Calculated properties

Compound & Space group & Case & Functional & Remark & Result & expt. \\
\hline
TiZr$_{3}$S$_{6}$Se$_{2}$ & No. 166 & - & HSE06 & - & onset energy of strong light absorption (abs. coeff. 10/μm) 2.010 eV; 589 nm reflectivity 36.89 %; real refractive index (589 nm) 3.989; imaginary refractive index (589 nm) 0.628; real refractive index (193 nm) 1.890; imaginary refractive index (193 nm) 2.091 & - \\
ZnN$_{6}$ & No. 5 & - & TPSSh & - & onset energy of strong light absorption (abs. coeff. 10/μm) 4.889 eV; 589 nm reflectivity 10.33 %; real refractive index (589 nm) 1.947; imaginary refractive index (589 nm) 0.000; real refractive index (193 nm) 2.537; imaginary refractive index (193 nm) 1.973 & - \\
Ba$_{2}$OTe & No. 129 & (001) plane strained biaxially by -3%, remaining dimensions unchanged & PBEsol & - & onset energy of strong light absorption (abs. coeff. 10/μm) 2.754 eV; 589 nm reflectivity 22.14 %; real refractive index (589 nm) 2.760; imaginary refractive index (589 nm) 0.201; real refractive index (193 nm) 1.933; imaginary refractive index (193 nm) 1.820 & - \\
CuCNSe & No. 186 & in the unit cell of CuCNS & HSE06 & - & onset energy of strong light absorption (abs. coeff. 10/μm) 4.130 eV; 589 nm reflectivity 15.68 %; real refractive index (589 nm) 2.311; imaginary refractive index (589 nm) 0.000; real refractive index (193 nm) 1.781; imaginary refractive index (193 nm) 1.238 & - \\
Cs$_{4}$Au$_{2}$PBi & No. 38 & - & DD-RSH-CAM & - & onset energy of strong light absorption (abs. coeff. 10/μm) 2.071 eV; 589 nm reflectivity 30.67 %; real refractive index (589 nm) 3.388; imaginary refractive index (589 nm) 0.541; real refractive index (193 nm) 1.083; imaginary refractive index (193 nm) 1.159 & - \\
MoWS$_{4}$ & No. 187 & - & rev-vdW-DF2 & - & onset energy of strong light absorption (abs. coeff. 10/μm) 1.974 eV; 589 nm reflectivity 42.24 %; real refractive index (589 nm) 4.649; imaginary refractive index (589 nm) 0.537; real refractive index (193 nm) 1.646; imaginary refractive index (193 nm) 2.449 & - \\
MgCd3SeTe3 & P3m1 & -1.2% biaxial strain in the (0001) plane & HSE06 & - & onset energy of strong light absorption (abs. coeff. 10/μm) 3.214 eV; 589 nm reflectivity 20.03 %; real refractive index (589 nm) 2.615; imaginary refractive index (589 nm) 0.105; real refractive index (193 nm) 2.107; imaginary refractive index (193 nm) 2.198 & - \\
AuAlS$_{2}$ & No. 160 & - & r2SCAN & - & onset energy of strong light absorption (abs. coeff. 10/μm) 2.498 eV; 589 nm reflectivity 30.72 %; real refractive index (589 nm) 3.483; imaginary refractive index (589 nm) 0.107; real refractive index (193 nm) 2.694; imaginary refractive index (193 nm) 1.752 & - \\
Pd$_{2}$PtZn$_{2}$O$_{8}$ & No. 12 & - & HSE12 & - & onset energy of strong light absorption (abs. coeff. 10/μm) 3.354 eV; 589 nm reflectivity 20.70 %; real refractive index (589 nm) 2.669; imaginary refractive index (589 nm) 0.000; real refractive index (193 nm) 2.504; imaginary refractive index (193 nm) 1.752 & - \\
H$_{4}$Pb$_{2}$CuO$_{4}$Br$_{2}$ & No. 99 & - & HSE06 & - & onset energy of strong light absorption (abs. coeff. 10/μm) 5.913 eV; 589 nm reflectivity 9.412 %; real refractive index (589 nm) 1.885; imaginary refractive index (589 nm) 0.000; real refractive index (193 nm) 2.393; imaginary refractive index (193 nm) 0.150 & - \\
β-silver gallium oxide & - & biaxial ε$_{∥}$ = +1%, (100) plane & PBEsol & - & onset energy of strong light absorption (abs. coeff. 10/μm) 2.676 eV; 589 nm reflectivity 15.87 %; real refractive index (589 nm) 2.243; imaginary refractive index (589 nm) 0.383; real refractive index (193 nm) 1.897; imaginary refractive index (193 nm) 0.757 & - \\
CsRbK$_{2}$Sr$_{4}$Bi$_{4}$ & No. 107 & biaxial ε$_{∥}$ = +1.6%, (001) plane & r2SCAN & - & onset energy of strong light absorption (abs. coeff. 10/μm) 2.010 eV; 589 nm reflectivity 29.73 %; real refractive index (589 nm) 3.290; imaginary refractive index (589 nm) 0.568; real refractive index (193 nm) 0.891; imaginary refractive index (193 nm) 1.177 & - \\
Ca$_{2}$Si$_{3}$O$_{8}$ & No. 12 & biaxial ε$_{∥}$ = -0.5%, (001) plane & r2SCAN & - & onset energy of strong light absorption (abs. coeff. 10/μm) 6.841 eV; 589 nm reflectivity 7.695 %; real refractive index (589 nm) 1.768; imaginary refractive index (589 nm) 0.000; real refractive index (193 nm) 2.050; imaginary refractive index (193 nm) 0.090 & - \\
GaIn2N3 & Imm2 & - & PBEsol & - & onset energy of strong light absorption (abs. coeff. 10/μm) 1.923 eV; 589 nm reflectivity 21.93 %; real refractive index (589 nm) 2.646; imaginary refractive index (589 nm) 0.513; real refractive index (193 nm) 2.169; imaginary refractive index (193 nm) 1.403 & - \\
antifluorite Mg2Ge & Fm-3m & +2% uniaxial strain along [001] & r2SCAN & - & onset energy of strong light absorption (abs. coeff. 10/μm) 2.149 eV; 589 nm reflectivity 46.20 %; real refractive index (589 nm) 5.222; imaginary refractive index (589 nm) 0.333; real refractive index (193 nm) 0.573; imaginary refractive index (193 nm) 2.212 & unstrained Mg2Ge (Fm-3m): refractive index = 3.9 (at 550 nm, approximate value) \\
AgCuO$_{2}$ & No. 14 & - & TASK & doubtful: so small a gap may close between the k-points & onset energy of strong light absorption (abs. coeff. 10/μm) 0.584 eV; 589 nm reflectivity 47.27 %; real refractive index (589 nm) 2.785; imaginary refractive index (589 nm) 2.608; real refractive index (193 nm) 1.509; imaginary refractive index (193 nm) 1.019 & - \\
BaLu$_{2}$PdO$_{5}$ & No. 127 & - & PBEsol & - & onset energy of strong light absorption (abs. coeff. 10/μm) 3.133 eV; 589 nm reflectivity 21.45 %; real refractive index (589 nm) 2.724; imaginary refractive index (589 nm) 0.049; real refractive index (193 nm) 2.242; imaginary refractive index (193 nm) 1.225 & - \\
Li$_{9}$NSe$_{3}$ & No. 221 & in the unit cell of Li$_{9}$NS$_{3}$ & r2SCAN & - & onset energy of strong light absorption (abs. coeff. 10/μm) 4.700 eV; 589 nm reflectivity 14.99 %; real refractive index (589 nm) 2.264; imaginary refractive index (589 nm) 0.000; real refractive index (193 nm) 2.520; imaginary refractive index (193 nm) 1.733 & - \\
BaSrTl2I6 & R3 & +4.5% uniaxial strain along [0001] & HSE06 & - & onset energy of strong light absorption (abs. coeff. 10/μm) 4.506 eV; 589 nm reflectivity 11.18 %; real refractive index (589 nm) 2.005; imaginary refractive index (589 nm) 0.000; real refractive index (193 nm) 1.716; imaginary refractive index (193 nm) 1.556 & - \\
Sr$_{2}$FeAsO$_{6}$ & No. 87 & FM state & HLE17 & - & onset energy of strong light absorption (abs. coeff. 10/μm) 1.645 eV; 589 nm reflectivity 27.70 %; real refractive index (589 nm) 2.613; imaginary refractive index (589 nm) 1.184; real refractive index (193 nm) 1.772; imaginary refractive index (193 nm) 0.332 & - \\
Zr$_{2}$N$_{2}$Te & No. 71 & biaxial ε$_{∥}$ = +2%, (001) plane & HSE06 & - & onset energy of strong light absorption (abs. coeff. 10/μm) 3.120 eV; 589 nm reflectivity 25.92 %; real refractive index (589 nm) 3.072; imaginary refractive index (589 nm) 0.067; real refractive index (193 nm) 1.919; imaginary refractive index (193 nm) 1.635 & - \\
SnO (tin monoxide) & No. 29 & -1.5% uniaxial deformation along [100] & LAK & - & onset energy of strong light absorption (abs. coeff. 10/μm) 2.996 eV; 589 nm reflectivity 22.13 %; real refractive index (589 nm) 2.776; imaginary refractive index (589 nm) 0.000; real refractive index (193 nm) 1.500; imaginary refractive index (193 nm) 1.235 & unstrained SnO (P4/nmm): refractive index = 2.78 (at 589 nm) \\
CaCdMo$_{2}$O$_{8}$ & No. 82 & in the unit cell of SrCaMo$_{2}$O$_{8}$ & PBEsol & - & onset energy of strong light absorption (abs. coeff. 10/μm) 3.732 eV; 589 nm reflectivity 17.57 %; real refractive index (589 nm) 2.443; imaginary refractive index (589 nm) 0.000; real refractive index (193 nm) 2.543; imaginary refractive index (193 nm) 1.127 & - \\
BaZn$_{2}$As$_{2}$ & No. 164 & biaxial ε$_{∥}$ = -2%, (0001) plane & r2SCAN & - & onset energy of strong light absorption (abs. coeff. 10/μm) 1.673 eV; 589 nm reflectivity 39.64 %; real refractive index (589 nm) 4.002; imaginary refractive index (589 nm) 1.226; real refractive index (193 nm) 1.225; imaginary refractive index (193 nm) 2.373 & - \\
SiC (silicon carbide) & No. 156 & +1% uniaxial deformation along [1$\bar{1}$00] & mBJ & - & onset energy of strong light absorption (abs. coeff. 10/μm) 5.564 eV; 589 nm reflectivity 18.69 %; real refractive index (589 nm) 2.523; imaginary refractive index (589 nm) 0.000; real refractive index (193 nm) 3.851; imaginary refractive index (193 nm) 0.737 & unstrained SiC (α, 6H, P63mc): refractive index = 2.67 \\
Na$_{2}$AlH$_{5}$ & No. 123 & biaxial ε$_{∥}$ = +2.4%, (110) plane & HSE06 & - & onset energy of strong light absorption (abs. coeff. 10/μm) 5.770 eV; 589 nm reflectivity 6.616 %; real refractive index (589 nm) 1.693; imaginary refractive index (589 nm) 0.000; real refractive index (193 nm) 2.276; imaginary refractive index (193 nm) 0.598 & - \\
ScAl6GaN8 & P3m1 & +3.6% uniaxial strain along [0001] & rSCAN & - & onset energy of strong light absorption (abs. coeff. 10/μm) 4.181 eV; 589 nm reflectivity 14.74 %; real refractive index (589 nm) 2.246; imaginary refractive index (589 nm) 0.000; real refractive index (193 nm) 2.703; imaginary refractive index (193 nm) 0.738 & - \\
Pb$_{2}$GeO$_{4}$ (lead orthogermanate) & No. 139 & - & PBEsol & - & onset energy of strong light absorption (abs. coeff. 10/μm) 2.680 eV; 589 nm reflectivity 26.47 %; real refractive index (589 nm) 3.119; imaginary refractive index (589 nm) 0.003; real refractive index (193 nm) 2.240; imaginary refractive index (193 nm) 2.048 & - \\
YSc$_{3}$AlN$_{5}$ & No. 44 & - & evGW0@PBEsol & - & onset energy of strong light absorption (abs. coeff. 10/μm) 2.452 eV; 589 nm reflectivity 27.01 %; real refractive index (589 nm) 3.153; imaginary refractive index (589 nm) 0.177; real refractive index (193 nm) 2.566; imaginary refractive index (193 nm) 1.385 & - \\
Cs$_{4}$Ge$_{2}$Cl$_{4}$IBr$_{3}$ & No. 38 & - & r2SCAN & doubtful: the k-mesh, or the interpolation on it, may be too coarse & onset energy of strong light absorption (abs. coeff. 10/μm) 2.126 eV; 589 nm reflectivity 20.85 %; real refractive index (589 nm) 2.608; imaginary refractive index (589 nm) 0.403 & - \\
HgZn5S5Se & P3m1 & -0.8% uniaxial strain along [0001] & r2SCAN & - & onset energy of strong light absorption (abs. coeff. 10/μm) 3.401 eV; 589 nm reflectivity 20.19 %; real refractive index (589 nm) 2.626; imaginary refractive index (589 nm) 0.111; real refractive index (193 nm) 2.418; imaginary refractive index (193 nm) 1.844 & - \\
B8 barium oxide & - & biaxial ε$_{∥}$ = -2.4%, (11$\bar{2}$0) plane & GW (G0W0@PBEsol) & - & onset energy of strong light absorption (abs. coeff. 10/μm) 4.855 eV; 589 nm reflectivity 12.01 %; real refractive index (589 nm) 2.061; imaginary refractive index (589 nm) 0.000; real refractive index (193 nm) 2.324; imaginary refractive index (193 nm) 0.796 & unstrained BaO (Fm-3m): refractive index = 1.98 (at 589 nm, made by fusion) \\